Simulation summary

* monolayer GaTe on W(110): r2SCAN+rVV10 with HSE06 band edges (remark: this method failed a lab check: a barrier's change between two contacts, against spectra) Schottky barrier Φ<sub>n</sub> 0.705 eV, Schottky barrier Φ<sub>p</sub> 1.42 eV